{"compound": "pyrochlore gadolinium hafnate", "method": "HSE", "calculated band-gap energy [eV]": 5.00}
{"compound": "SrScO2", "space_group": "Pmn21", "method": "r²SCAN", "calculated band-gap energy [eV]": 0.00}
{"compound": "Mn4Li2GeSbN2", "space_group": "P4/mmm", "method": "r²SCAN", "calculated band-gap energy [eV]": 0.00}
{"compound": "ZnSi3P2", "space_group": "C2", "method": "LAK", "calculated band-gap energy [eV]": 1.04}
{"compound": "K2ZnO(O2)", "space_group": "Cmc21", "method": "GW (G₀W₀@HSE06)", "calculated band-gap energy [eV]": 5.52}
{"compound": "VRhS3", "space_group": "Pna2_1", "method": "r2SCAN+rVV10", "calculated band-gap energy [eV]": 0.25}
{"compound": "Ti2SiN4", "space_group": "P-4m2", "method": "r²SCAN", "calculated band-gap energy [eV]": 0.00}
{"compound": "IrTa", "space_group": "P4/mmm", "method": "r2SCAN+rVV10", "calculated band-gap energy [eV]": 0.00}
{"compound": "LaSi3As5", "space_group": "P-1", "method": "r2SCAN+rVV10", "calculated band-gap energy [eV]": 0.09}
{"compound": "Al2BeS4", "space_group": "Pc", "method": "r2SCANh", "calculated band-gap energy [eV]": 4.63}
{"compound": "RuY3GdCl5", "space_group": "P1", "method": "r2SCAN+U", "calculated band-gap energy [eV]": 0.16}
{"compound": "Bi4Ni4Ti3", "space_group": "I-42m", "method": "HSE", "calculated band-gap energy [eV]": 0.65}
{"compound": "Be13C5N2", "space_group": "P-3m1", "method": "HSE", "calculated band-gap energy [eV]": 1.77}
{"compound": "Ta3NaO5F", "space_group": "Immm", "method": "r²SCAN", "calculated band-gap energy [eV]": 0.00}
{"compound": "Ta3N2", "space_group": "Pbcn", "method": "r²SCAN", "calculated band-gap energy [eV]": 0.00}
{"compound": "Sn5Si", "space_group": "Pm", "method": "r²SCAN", "remark": "without spin-orbit coupling", "calculated band-gap energy [eV]": 0.00}
{"compound": "TiY2N2", "space_group": "P4/nmm", "method": "r²SCAN", "calculated band-gap energy [eV]": 0.00}
{"compound": "SnRa2", "space_group": "Pnma", "method": "r²SCAN", "calculated band-gap energy [eV]": 0.16}
{"compound": "Mn3SbAs", "space_group": "P3m1", "method": "HSE06+D3", "calculated band-gap energy [eV]": 0.37}
{"compound": "Sn7Cd2", "space_group": "P-43m", "method": "r2SCAN+rVV10", "calculated band-gap energy [eV]": 0.00}
{"compound": "MgCuOF2", "space_group": "P1", "method": "r²SCAN", "calculated band-gap energy [eV]": 0.00}
{"compound": "aluminum phosphate (AlPO4)", "space_group": "I-42m", "method": "DD-RSH-CAM", "calculated band-gap energy [eV]": 9.70, "measured": "AlPO4 (phase not stated): optical gap = 8.1 eV"}
{"compound": "VBO4", "space_group": "I4_1/amd", "method": "HSE", "calculated band-gap energy [eV]": 2.44}
{"compound": "HfCoYN3", "space_group": "Pmmn", "method": "r2SCANh", "calculated band-gap energy [eV]": 1.08}